Calculated properties

When Pt3Sc2Si5 (101) (#72) is calculated with DFT (r2SCAN), the adsorption energy of whole H2S in r2SCAN is -0.66 eV.
We ran r2SCAN+rVV10 on B4Ba7Se13 (#15) and found that its calculated band gap is 2.33 eV.